Crystal	Symmetry	Case	Functional	Calculated Kane energy of the transition across the least direct gap [eV]
Ba2PBr	R-3m	gap: G0W0, wavelength: 450, thickness: 500	r2SCAN+rVV10	0.40